formula	space group	system	functional	result
L12 SnPt₃	Pm-3m	Ga_Sn, 1 in every 8 substituted	r²SCAN	lattice parameter a 4.011 Å; ⟨d⟩ from the doped site to its 12 NNs 2.800 Å; atomic volume change ΔΩ/Ω_0 -1.025 %
In₂SbSe	P4/mmm	-	r²SCAN	lattice parameter a 4.230 Å; unit-cell edge length c 5.928 Å
NiAs-type scandium monotelluride	-	W_Sc, 1 in every 24 substituted	r²SCAN	lattice parameter a 4.129 Å; unit-cell edge length c 6.882 Å; ⟨d⟩ from the doped site to its 6 NNs 2.853 Å; atomic volume change ΔΩ/Ω_0 -1.183 %
Ir₂Ti	C2/m	-	r²SCAN	lattice parameter a 8.593 Å; lattice constant b 3.893 Å; unit-cell edge length c 5.411 Å